1. cubic Ar(100) on tetragonal Cu2WS4(001): r2SCAN+rVV10 W_sep 0.16 J m⁻², shortest film–substrate distance 3.86 angstrom, interface dipole (ID) -0.08 eV
2. NaCl-type HoAs(100) on hexagonal Ti2InN(10-11): r2SCAN+rVV10 W_sep 1.22 J m⁻², shortest film–substrate distance 2.61 angstrom, work function difference (HoAs minus Ti2InN) 0.11 eV
3. tetragonal LaOF(001) on hexagonal Ru(10-10): r2SCAN+rVV10 (remark: an idealized interface; this method failed its lab check) inverse interfacial capacitance density in the static limit 0.2 m²/F, EOT increase with ions allowed to relax 0.1 angstrom
4. Pm-3m SrMg(110) on P4mm PbTiO3(100): r2SCAN+rVV10 with HSE06 band edges (remark: this method failed a lab check: a barrier's change between two metals on one substrate) ΦBn 0.20 eV, ΦBp 2.66 eV
5. tetragonal TiAlN2(001) [rock salt (100)] on orthorhombic SrZrO3(010): r2SCAN+rVV10 shortest film–substrate distance 2.05 angstrom, interface dipole (ID) -1.07 eV
6. In2Se3-tet on HfSe3: r2SCAN+rVV10 with HSE06 band edges CBO (In2Se3-tet relative to HfSe3) 0.634 eV
7. film of pyrochlore Bi2Ru2O7(111) on cubic GeTe(111): r2SCAN+rVV10 with HSE06 band edges (remark: this method failed a lab check: a barrier's change between two metals on one substrate) ΦBn 0.65 eV, ΦBp -0.37 eV
8. WRh3 on BP(001): r2SCAN with HSE06 band edges (remark: this method failed its lab check) ΦBn 1.16 eV, ΦBp 0.78 eV
9. Rh(111) on Sn-terminated orthorhombic perovskite-structured SrSnO3(010): r2SCAN+rVV10 (remark: this method failed a lab check: a work of adhesion's change between two substrates) W_sep 2.10 J m⁻², work of adhesion (capped at twice the metal surface energy) 2.10 J m⁻², Young's contact angle 102 degrees
10. SrSnO3/BaxCa1−xHfO3 (x = 0.5) heterostructure, strained to SrSnO3 (001): a dielectric-dependent hybrid+SOC (remark: this method failed a lab check: barrier for electrons) CBO (Ba0.5Ca0.5HfO3 relative to SrSnO3) 1.882 eV
11. ZnSe/CdxMg1−xS (x = 0.25) heterostructure, strained to ZnSe (001): HSE06+SOC CBO (Cd0.25Mg0.75S relative to ZnSe) 0.103 eV, VBO (ZnSe relative to Cd0.25Mg0.75S) 1.277 eV, calculated Eg(ZnSe) 2.323 eV, calculated Eg(Cd0.25Mg0.75S) 3.704 eV
12. crystalline Hf3Nb deposited on a-ZrO2, interfacial oxygen 2 nm⁻²: r2SCAN with HSE06 band edges (remark: a learned potential made the glass; doubtful) ΦBp 4.294 eV